methyl-functionalized amorphous SiO2 (model of SiOCH) with 2.8 Si-CH3/nm² and 1.4 OH/nm², reaction O-H* + Mo(NMe2)4 → O-Mo(NMe2)3* + HNMe2 (Mo(NMe2)4 = tetrakis(dimethylamido)molybdenum), 1.45 nm² supercell | ωB97M-V//r2SCAN+rVV10 (remark: not checked against measurements; one patch of a glass that a learned potential made; the slab may have a lower form) | ΔE, separated reactants → separated products: -0.84 eV | overall reaction energy, separated reactants to separated products (annealed surface): -0.94 eV
gas-phase reaction YCp3(NH3) → YCp3 + NH3 | r2SCAN-D4//PBE0-D3(BJ) (remark: not checked against measurements) | bond-breaking enthalpy at 298 K: 78.4 kJ/mol
aqueous-phase reaction H2O + Si(OH)(CH3)2(OSi(OH)3) → Si(OH)2(CH3)2 + Si(OH)4, pure water as a continuum only, non-dissociated solutes at 1 mol/L | LC-ωPBE-D3(BJ)/SMD//B3LYP-D4 (remark: checked against only a few measurements) | Gibbs free energy of reaction at 25 °C: 6.0 kJ/mol
decomposition of adsorbed CH3C(C)C(CH)O to adsorbed CH3C(C)CO and adsorbed CH on the Ru(0001) surface | harmonic transition-state theory on rev-vdW-DF2 (remark: this method missed its lab check on barriers) | log10 of the forward rate constant in s⁻¹ at 200 °C: 8.7 | log10 of the forward rate constant in s⁻¹ at 300 °C: 9.5 | log10 of the forward rate constant in s⁻¹ at 400 °C: 10.0 | log10(k_rev/s⁻¹) at 300 °C, per site at unit coverages: 4.1
gas-phase dissociation GaH2(NEt2) → GaH(NEt2) + H | ωB97M-V//ωB97X-D3(BJ) (remark: not checked against measurements) | bond cleavage energy at 0 K: 3.47 eV
gas-phase reaction AlMe2(NHMe) → AlMe2 + NHMe | a collision-limit estimate on r2SCAN-D4//PBE0-D3(BJ) (remark: not checked against measurements) | upper limit of log10 k∞ (k∞ in s⁻¹) at 200 °C: -25.0 | upper limit of log10 k∞ (k∞ in s⁻¹) at 300 °C: -17.4 | upper limit of log10 k∞ (k∞ in s⁻¹) at 400 °C: -12.1
clean monoclinic HfO2(-111) surface, etch step CH3F(g) → CH3 (on 1 O) + F (on 1 Hf) (CH3F breaking its C-F bond), 1.31 nm² surface cell | rev-vdW-DF2//r2SCAN+rVV10 (remark: not checked against measurements) | adsorption energy of the reactant in the initial state, negative when bound: -0.63 eV | E(product) − E(separated reactants): -1.86 eV
the gas-phase reaction NiCl2(PMe3)2 → NiCl2(PMe3) + PMe3 | PBE0-D3(BJ) (remark: a ground state's spin is unsure) | d(Ni-P) to the leaving ligand in the reactant: 2.211 Å | total Wiberg-Mayer bond order to the leaving ligand: 0.48 | compliance-based force constant of the bond that breaks: 137 N/m | Σq_Bader over the atoms of the leaving ligand, reactant state: 0.33 e | De to unrelaxed fragments: 181 kJ/mol
pristine W(110), ordered monolayer of the carboxylic acid C13H26O2 (R-COOH → RCOO* + ½ H2, R = dodecyl), molecular coverage 3.54 nm⁻², 1 per periodic cell | optB88-vdW on rev-vdW-DF2 geometries (remark: not checked against measurements; noisy by about 0.05 eV) | substrate work function before coating: 5.06 eV
SiMe3(NMe2) adsorbed on Si(100)-(2×1), with one F on each dimer atom, molecular adsorption, coverage 0.85 nm⁻² | r2SCAN+rVV10 | net QTAIM charge of the adsorbate: 0.13 e | change in vacuum level on adsorption: -1.75 eV
amorphous In-Zn oxide (In:Zn = 1:1), O atom (bonded to 3 In and 1 Zn; 3.59 Å from the defect) at interstitial H (charge -1; as a hydroxyl; nearest metals Zn at 2.4 Å, Zn at 2.5 Å, In at 2.5 Å, In at 2.6 Å and In at 2.7 Å) | HSE06 on r2SCAN geometries (remark: such values missed their lab check; a learned potential made the glass; it may ionize in a larger cell; metals trap two of the electrons, and in HSE06 such forms are almost never as stable as charge +1; includes a lasting rearrangement of the glass) | electric quadrupole coupling constant C_Q of the O-17 nucleus: 2.56 MHz
elementary step COH* → CO* + H* on the Ni-terminated (100) surface of δ-Ni2Si (axes b < a < c) | r2SCAN+rVV10//rev-vdW-DF2 (remark: not checked against measurements) | ΔE_rxn (species adsorbed separately): -1.61 eV
Cd-doped rocksalt ZnO with 41.7% of the cation sites substituted, zero stress, one Zn28Cd20O48 special quasirandom structure (SQS) | HSE06 on r2SCAN+rVV10 geometries (remark: this method missed its lab check) | calculated band gap Eg (counting any defect levels): 1.54 eV
Hf0.5Zr0.5O2 (polar orthorhombic Pca2₁) doped with Sm on 6.25% of the cation sublattice and charge-balanced by vacancies on 1.56% of O sites, stress-free, single Hf15Zr15Sm2O63 special quasirandom structure, collective polarization reversal through the Pbcm intermediate with oxygen crossing the cation planes | r2SCAN+rVV10 | mean anion–cation relative displacement: 0.700 Å | path-averaged dynamical charge of the anion: -2.03 e
Al(C2H5)3Br adsorbed on Al-terminated Al3Ta(110) | rev-vdW-DF2 (remark: this method missed its lab check) | formation energy taking Al(s), HBr(g), CH4(g) and H2(g) as the reference states: 1.63 eV
second transition state in the aqueous cleavage of the Si-Si bond of Si(SiH3)(OH)2-SiH3 (a cluster model of silicon) by OH⁻, 3 further explicit waters, etchant at 1 mol/L, associative path; at this point: Si-Si breaks | ωB97M-V/SMD//B3LYP-D4 | Si-Si Wiberg bond order (bond to the leaving group): 0.61 | intrinsic atomic orbital (IAO) charge on the Si center: 1.29 e | IAO partial charge of the leaving silicon atom: 0.00 e